## KAlF4 (space group I-4m2), under +1.5% shear between [100] and [001]
HSE06+D3(BJ)-ATM results
calculated smallest direct gap: 8.611 eV